ordered Mg0.5Zn0.5O (C2/m, no. 12), external pressure of 10 GPa; PET-MAD-S 1.6 (machine-learned potential); cell volume per atom 9 Å^3/atom
TaWV2C4 (P3m1); GGA-PBEsol; cell volume per atom 10 Å^3/atom
NaCaAt3 (P6_3/mmc, no. 194); optB88-vdW; cell volume per atom 48 Å^3/atom
TaNbO2Br4I2 (Cm, no. 8); r2SCAN+D3(BJ); cell volume per atom 28 Å^3/atom
Ba2WO4 (I4/mmm, no. 139); GGA-PBEsol; cell volume per atom 15 Å^3/atom
ZnCd3S2Se2 (Cm, no. 8); rev-vdW-DF2; cell volume per atom 26 Å^3/atom
VWCu2 (Cmmm, no. 65); DFT-LDA; cell volume per atom 12 Å^3/atom
Ti6InGaN2 (Fm-3m, no. 225); HISS; cell volume per atom 14 Å^3/atom
Y2CuAu (Fm-3m, no. 225); r²SCAN; cell volume per atom 22 Å^3/atom
Zr2InZn (P4/mmm, no. 123); HSE; cell volume per atom 20 Å^3/atom
BaH4O2BrCl (Cm, no. 8); MACE-MPA-0 (machine-learned potential); cell volume per atom 23 Å^3/atom
Ta2WSiC4 (P3m1), -1.6% biaxial strain in the (0001) plane; HSEsol; cell volume per atom 12 Å^3/atom